Simulation summary

formula & case & functional & remark & surface-normal component of the infrared intensity per cell [km/mol] \\
\hline
hydroxylated α-cristobalite SiO$_{2}$(101) (single silanols, 4.9 OH/nm²) & band of the Si-O stretch of OH bonded to Si (mixed with the motion of the slab's own bonds; the higher in wavenumber of 2 such; 2 modes per cell) at the reacting site before the step O-HfCl3* + HCOOH → O-HfCl2(O2CH)* + HCl (earlier: HfCl4 binds at O-H and loses Cl as HCl), 1.6 nm² supercell & r²SCAN+rVV10 & not checked against measurements & 18 \\